Relaxed structures from a DFT study of Cd on Zn's site at the perfect screw dislocation in ZnTe (F-43m)

They can include metastable forms and reference structures, such as a clean host or a free molecule. Learned potentials proposed many of the starting structures, and made any amorphous part.

The defect in the dipole's cell (CdTe288Zn287, charge -2, net moment 1.7 μB), relaxed in r2SCAN:
576
Lattice="22.9788 -21.1906 2.1604 22.2197 21.1906 -2.162 0 0 17.2967" pbc="T T T"
Zn 32.441 11.066 -1.02
Te 14.888 10.086 -0.871
Zn 29.92 7.582 -0.754
Te 29.925 10.222 -0.777
Zn 14.903 7.435 -0.749
Zn 17.389 10.96 -0.694
Te 17.388 13.603 -0.706
Zn 27.392 14.6 -0.664
Te 27.431 6.676 -0.553
Te 22.408 10.136 -0.59
Zn 24.899 11.048 -0.615
Te 24.896 13.696 -0.579
Zn 19.874 14.512 -0.58
Te 19.928 6.573 -0.549
Zn 22.413 7.488 -0.506
Zn 27.432 4.035 -0.356
Te 19.856 17.157 -0.45
Zn 22.334 18.076 -0.401
Te 24.967 3.1 -0.269
Zn 19.951 3.925 -0.345
Te 22.248 20.717 -0.129
Te 22.623 -0.471 0.085
Zn 17.652 0.373 0.085
Zn 25.079 0.465 0.078
Te 15.213 -0.557 0.201
Te 30.011 -0.432 0.195
Te 6.11 3.156 0.319
Zn 22.71 -3.112 0.359
Te 27.742 -3.949 0.469
Zn 38.77 3.856 0.458
Zn 15.231 -3.169 0.586
Zn 30.255 -3.089 0.592
Zn 8.562 4.094 0.614
Te 36.325 2.893 0.757
Te 8.595 6.721 0.754
Te 32.819 -7.488 0.873
Zn 12.741 -6.659 0.971
Te 12.74 -4.028 0.985
Zn 33.711 7.529 1.022
Te 11.111 10.149 1.025
Zn 35.339 -6.66 1.143
Te 35.337 -4.029 1.121
Zn 11.126 7.5 1.124
Te 33.704 10.174 1.109
Te 10.218 -7.478 1.249
Zn 13.627 10.984 1.256
Te 13.689 2.941 1.427
Te 31.186 6.726 1.392
Zn 28.662 11.094 1.408
Zn 16.125 14.477 1.443
Zn 37.837 -3.192 1.524
Zn 7.666 -3.071 1.531
Te 16.16 6.53 1.455
Te 18.65 10.085 1.487
Te 26.166 10.189 1.541
Te 28.666 13.742 1.471
Zn 31.12 4.099 1.568
Zn 18.652 7.434 1.587
Zn 26.167 7.543 1.61
Zn 21.14 10.996 1.566
Te 21.138 13.645 1.581
Zn 23.627 14.556 1.596
Te 5.152 -3.939 1.656
Zn 16.165 3.865 1.663
Te 23.682 6.625 1.67
Te 23.604 17.204 1.739
Te 28.678 3.145 1.832
Te 37.823 -0.586 1.901
Te 7.435 -0.408 1.941
Te 21.234 3.052 1.855
Zn 23.704 3.98 1.87
Zn 40.254 0.368 2.028
Zn 2.483 0.466 2.047
Zn 21.366 0.417 2.218
Te 18.913 -0.514 2.273
Te 26.33 -0.434 2.28
Zn 13.826 0.325 2.273
Zn 28.772 0.53 2.306
Te 21.624 -18.14 2.424
Zn 24.091 -17.21 2.421
Zn 9.71 0.689 2.391
Te 23.978 -3.988 2.545
Te 40.1 2.994 2.548
Zn 4.845 4.04 2.494
Te 24.063 -14.564 2.621
Zn 18.966 -3.154 2.557
Zn 26.464 -3.078 2.592
Zn 19.028 -13.758 2.697
Zn 26.546 -13.646 2.687
Zn 21.518 -10.195 2.722
Te 21.515 -7.545 2.702
Zn 24.003 -6.635 2.69
Te 16.493 -4.065 2.737
Te 16.538 -14.665 2.825
Te 19.03 -11.104 2.797
Te 26.546 -11 2.751
Te 29.045 -7.453 2.818
Zn 16.503 -6.701 2.838
Te 31.568 -3.922 2.819
Te 9.871 3.252 2.803
Zn 29.042 -10.099 2.886
Te 34.22 -0.484 2.94
Zn 14.007 -10.201 3.028
Zn 31.558 -6.575 2.992
Zn 35.027 3.931 2.973
Te 14.002 -7.559 3.098
Te 34.985 6.587 3.111
Zn 11.499 -3.075 3.179
Te 36.6 -7.565 3.341
Zn 34.099 -3.072 3.251
Te 12.39 6.586 3.341
Zn 32.44 11.069 3.312
Zn 8.958 -6.566 3.454
Te 11.631 -0.486 3.481
Zn 12.435 3.93 3.477
Te 14.888 10.086 3.452
Te 8.97 -3.913 3.627
Zn 14.902 7.436 3.575
Zn 29.918 7.586 3.576
Te 29.924 10.225 3.55
Zn 17.389 10.96 3.63
Te 17.389 13.602 3.619
Te 39.098 -4.08 3.7
Te 32.464 3.255 3.681
Te 22.408 10.137 3.735
Zn 24.898 11.048 3.71
Te 24.896 13.696 3.746
Zn 19.874 14.511 3.744
Zn 27.391 14.6 3.66
Te 19.928 6.573 3.776
Te 27.43 6.677 3.774
Zn 22.413 7.488 3.818
Zn 41.569 -3.159 3.883
Zn 3.87 -3.075 3.857
Te 17.479 2.998 3.889
Te 19.857 17.156 3.874
Zn 22.335 18.075 3.923
Zn 19.951 3.925 3.98
Zn 27.43 4.036 3.98
Zn 36.432 0.323 4.129
Zn 32.319 0.688 4.07
Te 24.967 3.1 4.06
Te 41.52 -0.519 4.162
Te 3.74 -0.428 4.173
Zn 43.973 0.415 4.223
Zn 6.18 0.541 4.155
Te 22.252 20.717 4.195
Te 22.622 -0.472 4.411
Zn 17.652 0.373 4.41
Zn 25.078 0.465 4.405
Te 15.213 -0.557 4.526
Te 30.039 -0.411 4.517
Te 25.361 -18.088 4.558
Zn 20.347 -17.267 4.625
Te 6.112 3.156 4.642
Te 20.231 -4.031 4.73
Zn 22.709 -3.114 4.684
Te 20.309 -14.618 4.832
Te 27.813 -14.51 4.85
Zn 22.792 -13.701 4.796
Te 27.75 -3.94 4.792
Zn 38.77 3.862 4.764
Te 22.788 -11.053 4.879
Zn 25.277 -10.141 4.905
Te 25.275 -7.493 4.866
Zn 20.251 -6.677 4.863
Zn 15.231 -3.169 4.912
Zn 30.264 -3.076 4.914
Zn 8.564 4.094 4.939
Zn 15.279 -13.758 5.03
Zn 17.766 -10.227 4.976
Te 17.764 -7.582 4.986
Zn 27.77 -6.591 4.952
Te 36.299 2.929 5.003
Zn 30.302 -13.609 5.053
Te 30.307 -10.97 5.071
Te 8.595 6.721 5.078
Te 15.267 -11.106 5.154
Te 32.82 -7.488 5.198
Zn 32.825 -10.136 5.307
Zn 12.741 -6.659 5.297
Te 12.739 -4.028 5.31
Zn 33.724 7.504 5.329
Te 11.112 10.149 5.349
Te 35.338 -4.031 5.446
Zn 11.127 7.5 5.448
Te 33.709 10.153 5.426
Zn 35.342 -6.661 5.467
Te 10.217 -7.476 5.576
Zn 13.628 10.983 5.58
Te 31.193 6.721 5.712
Zn 28.661 11.095 5.735
Zn 37.832 -3.176 5.841
Te 13.688 2.941 5.751
Te 16.159 6.531 5.779
Te 18.649 10.086 5.812
Te 28.665 13.742 5.796
Zn 16.125 14.482 5.764
Zn 7.665 -3.071 5.855
Zn 31.162 4.092 5.873
Zn 18.651 7.435 5.912
Zn 26.167 7.544 5.935
Te 26.165 10.19 5.866
Zn 21.139 10.997 5.89
Te 21.137 13.645 5.907
Zn 23.626 14.557 5.921
Te 5.152 -3.939 5.981
Zn 16.164 3.866 5.986
Te 23.682 6.626 5.995
Te 28.706 3.15 6.15
Te 23.603 17.204 6.065
Te 37.819 -0.564 6.207
Te 21.235 3.052 6.18
Zn 23.705 3.981 6.197
Te 7.434 -0.407 6.266
Zn 40.258 0.37 6.347
Zn 2.486 0.466 6.372
Zn 21.366 0.417 6.544
Te 18.913 -0.515 6.598
Te 26.339 -0.43 6.602
Zn 13.825 0.324 6.597
Zn 28.782 0.535 6.626
Te 21.632 -18.14 6.748
Zn 24.097 -17.208 6.744
Zn 9.71 0.689 6.713
Zn 4.849 4.041 6.818
Te 24.065 -14.563 6.945
Te 23.981 -3.985 6.868
Zn 18.966 -3.155 6.881
Zn 26.467 -3.075 6.916
Te 40.095 2.996 6.856
Zn 19.03 -13.756 7.02
Zn 26.547 -13.644 7.011
Zn 21.518 -10.193 7.046
Te 21.516 -7.544 7.026
Zn 24.004 -6.633 7.014
Te 16.54 -14.663 7.149
Te 19.029 -11.103 7.121
Te 26.547 -10.999 7.075
Te 29.045 -7.451 7.142
Te 16.493 -4.067 7.061
Te 31.568 -3.92 7.143
Te 9.871 3.251 7.128
Zn 29.042 -10.097 7.21
Zn 16.501 -6.704 7.161
Zn 31.558 -6.574 7.316
Te 34.218 -0.486 7.258
Zn 35.038 3.932 7.256
Zn 14.006 -10.208 7.351
Te 14.001 -7.564 7.422
Te 34.988 6.587 7.434
Zn 11.498 -3.075 7.504
Zn 34.098 -3.072 7.575
Zn 32.444 11.058 7.628
Te 36.601 -7.566 7.665
Te 12.39 6.586 7.666
Zn 8.957 -6.566 7.781
Te 11.63 -0.487 7.804
Zn 12.435 3.93 7.801
Te 14.888 10.087 7.777
Zn 14.902 7.436 7.9
Zn 29.924 7.58 7.898
Te 29.926 10.22 7.873
Te 17.386 13.608 7.942
Te 39.097 -4.073 8.015
Te 8.969 -3.913 7.952
Te 32.479 3.257 8.008
Zn 17.388 10.964 7.954
Zn 24.897 11.049 8.034
Zn 27.39 14.601 7.985
Te 19.927 6.573 8.1
Te 27.434 6.676 8.096
Zn 22.412 7.49 8.142
Te 22.407 10.137 8.058
Te 24.895 13.697 8.07
Zn 19.873 14.514 8.069
Zn 41.569 -3.158 8.206
Zn 3.869 -3.074 8.182
Te 17.477 2.998 8.212
Te 19.853 17.158 8.2
Zn 22.332 18.077 8.249
Zn 19.948 3.925 8.302
Zn 27.446 4.035 8.298
Zn 36.436 0.328 8.431
Zn 32.321 0.692 8.39
Te 24.978 3.102 8.381
Te 41.523 -0.518 8.481
Te 3.738 -0.428 8.499
Zn 43.977 0.416 8.545
Zn 6.178 0.543 8.48
Te 22.246 20.718 8.523
Te 22.627 -0.47 8.735
Zn 17.651 0.373 8.733
Zn 25.084 0.467 8.728
Te 15.211 -0.558 8.849
Te 30.043 -0.409 8.841
Te 25.366 -18.088 8.881
Zn 20.344 -17.265 8.941
Zn 22.711 -3.112 9.007
Te 6.11 3.157 8.968
Zn 22.793 -13.7 9.119
Te 20.233 -4.03 9.054
Te 27.751 -3.939 9.116
Zn 38.779 3.865 9.073
Te 20.31 -14.617 9.156
Te 27.815 -14.51 9.173
Te 22.788 -11.052 9.202
Zn 25.277 -10.14 9.229
Te 25.275 -7.492 9.19
Zn 20.251 -6.675 9.187
Zn 15.23 -3.171 9.235
Zn 30.266 -3.074 9.237
Zn 17.766 -10.226 9.301
Te 17.765 -7.581 9.31
Zn 27.771 -6.59 9.276
Te 36.312 2.928 9.281
Zn 8.562 4.094 9.263
Zn 15.279 -13.756 9.354
Zn 30.302 -13.608 9.377
Te 30.307 -10.969 9.395
Te 8.595 6.721 9.402
Te 15.268 -11.104 9.479
Te 32.82 -7.488 9.521
Zn 32.825 -10.135 9.631
Zn 12.741 -6.662 9.62
Te 12.739 -4.031 9.633
Zn 33.725 7.506 9.653
Te 11.112 10.149 9.674
Zn 35.342 -6.662 9.791
Te 35.338 -4.033 9.77
Zn 11.126 7.5 9.773
Te 33.709 10.156 9.75
Te 10.219 -7.484 9.896
Zn 13.627 10.985 9.906
Te 31.196 6.718 10.038
Te 13.688 2.941 10.076
Te 16.159 6.531 10.103
Te 18.649 10.087 10.135
Zn 28.661 11.094 10.056
Te 28.666 13.741 10.119
Zn 16.122 14.486 10.091
Zn 37.834 -3.185 10.163
Zn 7.664 -3.07 10.18
Zn 31.171 4.088 10.204
Zn 18.651 7.436 10.235
Te 26.165 10.19 10.188
Zn 21.139 10.997 10.215
Te 21.137 13.646 10.23
Zn 23.626 14.557 10.245
Te 5.151 -3.938 10.306
Zn 16.164 3.866 10.31
Te 23.682 6.626 10.317
Zn 26.167 7.544 10.256
Te 23.603 17.205 10.388
Te 37.83 -0.57 10.507
Te 21.232 3.052 10.5
Te 28.71 3.151 10.476
Zn 23.701 3.981 10.512
Te 7.433 -0.406 10.59
Zn 40.267 0.369 10.669
Zn 2.481 0.467 10.698
Te 18.912 -0.515 10.92
Te 26.342 -0.429 10.927
Zn 13.826 0.324 10.921
Zn 21.366 0.417 10.865
Zn 28.786 0.536 10.953
Zn 9.708 0.689 11.042
Te 21.638 -18.138 11.062
Zn 24.103 -17.207 11.065
Zn 4.844 4.04 11.144
Te 23.982 -3.984 11.193
Zn 18.966 -3.154 11.204
Zn 26.469 -3.074 11.241
Te 40.122 2.998 11.157
Te 24.066 -14.562 11.268
Zn 19.032 -13.754 11.344
Zn 26.549 -13.644 11.335
Zn 24.005 -6.632 11.338
Te 19.03 -11.102 11.445
Te 26.547 -10.999 11.399
Zn 21.519 -10.192 11.369
Te 21.517 -7.543 11.351
Te 16.493 -4.066 11.385
Te 16.542 -14.661 11.473
Zn 29.042 -10.097 11.533
Te 29.044 -7.452 11.466
Zn 16.502 -6.703 11.485
Te 31.565 -3.923 11.467
Te 9.87 3.252 11.453
Zn 35.038 3.936 11.525
Zn 31.557 -6.576 11.639
Te 34.223 -0.497 11.587
Zn 14.006 -10.206 11.675
Te 14.002 -7.563 11.746
Zn 11.499 -3.075 11.826
Te 34.989 6.588 11.759
Zn 34.094 -3.08 11.898
Zn 32.438 11.073 11.944
Te 36.599 -7.564 11.991
Te 12.39 6.585 11.99
Zn 8.957 -6.565 12.098
Te 11.63 -0.486 12.128
Zn 12.435 3.93 12.126
Te 14.888 10.086 12.101
Zn 14.902 7.436 12.224
Zn 29.922 7.581 12.22
Te 29.925 10.221 12.195
Te 39.091 -4.069 12.346
Te 8.969 -3.912 12.273
Te 32.491 3.256 12.344
Zn 17.388 10.962 12.278
Te 17.387 13.606 12.265
Zn 27.391 14.6 12.308
Te 19.928 6.573 12.423
Te 27.431 6.677 12.418
Te 22.408 10.137 12.382
Zn 24.898 11.048 12.358
Te 24.896 13.696 12.394
Zn 19.873 14.513 12.393
Zn 41.565 -3.157 12.532
Zn 3.869 -3.074 12.506
Te 17.479 2.998 12.536
Zn 22.413 7.489 12.466
Te 19.854 17.158 12.523
Zn 19.95 3.925 12.626
Zn 27.425 4.037 12.609
Zn 22.332 18.076 12.572
Zn 36.475 0.264 12.73
Zn 32.337 0.689 12.729
Te 24.964 3.1 12.699
Te 41.511 -0.517 12.814
Te 3.737 -0.428 12.823
Zn 6.178 0.541 12.806
Te 22.246 20.718 12.845
Zn 43.966 0.417 12.873
Zn 25.078 0.465 13.048
Te 22.622 -0.472 13.057
Zn 17.652 0.373 13.057
Te 25.359 -18.088 13.209
Te 15.212 -0.557 13.173
Te 30.05 -0.406 13.167
Zn 20.366 -17.261 13.257
Zn 22.709 -3.113 13.331
Te 6.109 3.156 13.292
Zn 22.796 -13.698 13.443
Te 20.232 -4.03 13.377
Te 27.752 -3.938 13.441
Zn 38.84 3.871 13.374
Te 20.313 -14.614 13.48
Te 27.813 -14.51 13.498
Te 22.79 -11.05 13.526
Te 25.276 -7.491 13.514
Zn 20.251 -6.675 13.511
Te 36.4 2.875 13.463
Zn 17.766 -10.225 13.625
Zn 25.279 -10.139 13.553
Te 17.765 -7.58 13.635
Zn 27.772 -6.589 13.601
Zn 15.231 -3.169 13.558
Zn 30.267 -3.072 13.564
Zn 8.562 4.094 13.588
Zn 15.281 -13.755 13.678
Zn 30.301 -13.609 13.701
Te 30.307 -10.97 13.719
Te 8.594 6.721 13.727
Te 15.268 -11.103 13.803
Te 32.819 -7.488 13.846
Zn 12.742 -6.658 13.943
Zn 32.825 -10.136 13.955
Te 12.74 -4.028 13.957
Zn 33.714 7.535 13.966
Te 11.111 10.149 13.998
Zn 35.34 -6.661 14.118
Te 35.335 -4.031 14.096
Zn 11.126 7.5 14.097
Te 33.703 10.179 14.065
Te 10.217 -7.473 14.217
Zn 13.627 10.983 14.23
Te 13.688 2.941 14.4
Te 16.16 6.53 14.428
Te 31.192 6.718 14.36
Zn 28.662 11.094 14.38
Te 28.666 13.741 14.443
Zn 16.125 14.479 14.415
Zn 37.83 -3.178 14.499
Zn 7.666 -3.071 14.503
Zn 31.126 4.088 14.509
Te 18.65 10.086 14.459
Te 26.166 10.189 14.513
Zn 21.139 10.996 14.539
Te 5.152 -3.939 14.629
Zn 16.165 3.865 14.635
Te 23.682 6.625 14.641
Zn 18.651 7.435 14.559
Zn 26.167 7.543 14.581
Te 21.138 13.645 14.554
Zn 23.627 14.556 14.569
Te 23.603 17.204 14.712
Te 21.233 3.052 14.826
Te 28.675 3.145 14.786
Zn 23.703 3.98 14.839
Te 37.801 -0.568 14.87
Te 7.435 -0.408 14.913
Zn 40.24 0.367 15.001
Zn 2.481 0.466 15.022
Te 18.913 -0.514 15.245
Te 26.331 -0.434 15.248
Zn 13.826 0.324 15.245
Zn 21.366 0.418 15.189
Zn 28.773 0.53 15.269
Te 21.623 -18.138 15.397
Zn 24.091 -17.21 15.395
Zn 9.711 0.689 15.361
Te 23.978 -3.987 15.516
Zn 18.966 -3.153 15.528
Te 40.08 2.995 15.514
Zn 4.844 4.04 15.468
Te 24.064 -14.564 15.593
Zn 26.464 -3.078 15.564
Zn 19.032 -13.752 15.669
Zn 26.547 -13.645 15.659
Te 26.546 -10.999 15.723
Zn 21.52 -10.193 15.693
Te 21.516 -7.544 15.674
Zn 24.004 -6.634 15.662
Te 16.494 -4.064 15.709
Te 16.543 -14.659 15.798
Te 19.032 -11.101 15.768
Te 29.046 -7.451 15.79
Zn 16.503 -6.7 15.809
Te 31.569 -3.918 15.793
Te 9.871 3.251 15.776
Cd 35.044 3.878 15.785
Zn 29.042 -10.097 15.858
Te 34.216 -0.469 15.921
Zn 14.006 -10.201 15.998
Zn 31.559 -6.572 15.964
Te 14.003 -7.558 16.069
Te 34.982 6.694 16.089
Zn 11.499 -3.075 16.151
Zn 34.099 -3.063 16.221
Te 36.6 -7.566 16.315
Te 12.39 6.586 16.314
Zn 8.958 -6.566 16.425
Zn 12.435 3.931 16.45
Te 11.631 -0.486 16.452
Te 8.97 -3.913 16.599
Te 39.097 -4.078 16.669
Te 32.36 3.221 16.681
Zn 3.87 -3.074 16.829
Zn 41.567 -3.157 16.857
Te 17.479 2.998 16.861
Te 41.513 -0.516 17.135
Te 3.739 -0.429 17.146
Zn 36.425 0.309 17.138
Zn 6.179 0.541 17.128
Zn 32.288 0.658 17.052
Zn 43.967 0.416 17.196
Te 25.359 -18.089 17.532
Zn 20.333 -17.27 17.597
Te 20.233 -4.028 17.702
Te 20.307 -14.62 17.805
Te 27.813 -14.511 17.822
Zn 22.791 -13.703 17.768
Te 25.272 -7.497 17.838
Zn 20.255 -6.672 17.835
Te 22.786 -11.055 17.851
Zn 17.776 -10.215 17.949
Zn 25.276 -10.144 17.878
Zn 27.767 -6.598 17.925
Zn 15.291 -13.731 18.008
Zn 30.301 -13.609 18.025
Te 30.306 -10.97 18.044
Te 17.769 -7.572 17.959
Te 15.278 -11.083 18.126
Zn 32.824 -10.135 18.279
